Calculated properties

We ran SevenNet-0 (machine-learned potential) on Mg6Y6PdPtAg2Al2 (P-6) and found that its elastic Debye temperature is 197.1 K. We ran DFT-PBEsol on Bi₃Sb₂Se (C2/m) and found that its elastic Debye temperature is 141.3 K. We ran DFT-PBEsol on MnAlB (C2/m) and found that its elastic Debye temperature is 784.8 K. We ran DFT-PBEsol on Fr₂TeS₂ (Cmc2₁) and found that its elastic Debye temperature is 124.3 K. When Ag₆ZnSn₂ (Immm) is calculated with DFT-PBEsol, the elastic Debye temperature is 176.2 K. We ran DFT-PBEsol on Ti₂AlO₅ (Cmcm) and found that its elastic Debye temperature is 685.3 K. We ran DFT-PBEsol on Sr₂Pt₂Al₃ (C2/m) and found that its elastic Debye temperature is 284.0 K. When Ti2Co3Ir (R-3m) is calculated with MACE-MPA-0 (machine-learned potential), the elastic Debye temperature is 399.4 K. When SrAlGaS₄ (I222) is calculated with DFT-r2SCAN, the elastic Debye temperature is 326.8 K. When In₅P₄Sb (Cm) is calculated with DFT-PBEsol, the elastic Debye temperature is 266.1 K. When Ga₃Al₂P₄Sb (Cm) is calculated with PET-MAD-S 1.6 (machine-learned potential), the elastic Debye temperature is 396.2 K. When LiAgHgBr₄ (I-4) is calculated with PBEsol0, the elastic Debye temperature is 105.0 K. When Hf₂NbAl (Cmcm) is calculated with DFT-PBEsol, the elastic Debye temperature is 276.7 K. When In6Te4Se3S (P1) is calculated with PET-OMat-S (machine-learned potential), the elastic Debye temperature is 185.3 K. When Al₂Se₂Te (Immm) is calculated with DFT-PBEsol, the elastic Debye temperature is 290.0 K. When Mg₃CdTi₄N₈ (P1) is calculated with PET-OMat-S+D3(BJ) (machine-learned potential), the elastic Debye temperature is 506.3 K.